First-principles data

Task: estimate the PBEsol result for Ge$_3$C (space group P-4m2).
Answer: DOS near E$_F$ (about ±0.4 eV) 0.109 states/eV per atom

Q: What does r²SCAN give for Cl substituting for O (site 2 of 4) in BaSrRu2O6 (space group Amm2) (1 in 18)?
A: The DOS near E$_F$ (about ±0.4 eV) is 0.267 states/eV per atom, the spin polarization near the Fermi level is -42.05 % and the maximum site-projected spin moment is 1.105 μ_B.

Q: What does PBE give for L12 Co$_3$Pd?
A: The DOS near E$_F$ (about ±0.4 eV) is 1.075 states/eV per atom, the spin polarization near the Fermi level is -74.66 %, the maximum site-projected spin moment is 1.897 μ_B, the polarization-averaged intraband plasma energy is 6.598 eV, the ρ$_{0λ}$ averaged over transport directions is 6.175 10⁻¹⁶ Ω m² and the mixing enthalpy (reference states: Pd and Co, both in space group Fm-3m) is 52.16 meV per atom.

Task: estimate the SCAN result for Sc substituting for Hf in HfC (space group I4/mmm) (under +0.5% of biaxial strain in the (001) plane, 25% Sc).
Answer: DOS near E$_F$ (about ±0.4 eV) 0.260 states/eV per atom

Task: estimate the LDA result for bismuth on the selenium site (Bi$_{\mathrm{Se}}$) in 1T-TiSe$_2$ (1-in-18 replacement).
Answer: DOS near E$_F$ (about ±0.4 eV) 0.453 states/eV per atom

Task: estimate the RPBE result for Nb$_3$Al$_5$ (space group Pmmm).
Answer: DOS near E$_F$ (about ±0.4 eV) 0.513 states/eV per atom

Task: estimate the PBE result for copper on the cobalt site (Cu$_{\mathrm{Co}}$) (6-fold site) in Co$_2$PdNiGe$_4$ (space group Pm) (with 25% copper).
Answer: DOS near E$_F$ (about ±0.4 eV) 0.354 states/eV per atom

Task: estimate the PBEsol result for Ga$_2$Al$_2$N$_3$As (space group Pm).
Answer: DOS near E$_F$ (about ±0.4 eV) 0.029 states/eV per atom

Task: estimate the PBE result for C15 CaIr$_2$ (space group Fd-3m).
Answer: DOS near E$_F$ (about ±0.4 eV) 0.888 states/eV per atom

Task: estimate the AM05 result for La2CuO4 (space group Cmce).
Answer: DOS near E$_F$ (about ±0.4 eV) 0.156 states/eV per atom

Q: What does PW91 give for L21-Ni$_2$TiAl?
A: The DOS near E$_F$ (about ±0.4 eV) is 0.765 states/eV per atom.

Task: estimate the r²SCAN result for F substituting for O (site 2 of 6) in CuZnO2 (space group P3m1) (1 in 18).
Answer: DOS near E$_F$ (about ±0.4 eV) 0.600 states/eV per atom

Task: estimate the PBEsol result for Pd$_3$IrCo$_6$ (space group Pm).
Answer: DOS near E$_F$ (about ±0.4 eV) 1.129 states/eV per atom, spin polarization near the Fermi level -52.22 %, maximum site-projected spin moment 1.900 μ_B and mixing energy relative to Ir$_2$Co$_3$ and Pd$_2$Co$_3$ in the R-3m structure 14.65 meV per atom

Q: What does PBE give for HfZrC2 (space group R-3m)?
A: The DOS near E$_F$ (about ±0.4 eV) is 0.158 states/eV per atom.

Task: estimate the MS2 result for antimony on the tin site (Sb$_{\mathrm{Sn}}$) in Na$_6$ZnSn$_2$ (space group C2/m) (with 25% antimony).
Answer: DOS near E$_F$ (about ±0.4 eV) 0.223 states/eV per atom

Q: What does PBE give for Zr$_4$CN$_3$ (space group R-3m)?
A: The DOS near E$_F$ (about ±0.4 eV) is 0.276 states/eV per atom.